rev-vdW-DF2 predicts that the band of the O-H stretch of weakly hydrogen-bonded OH bonded to Si (the lower in wavenumber of 2 such; one mode per cell) at the reacting site before the step O-H* + InMe3 → O-InMe2* + CH4 on Q³ α-cristobalite SiO₂(101) surface (4.9 SiOH nm⁻²) (1.6 nm² per periodic cell) (remark: such values missed their lab check in r2SCAN+rVV10) has a ν̃_harm of 3540 cm^-1.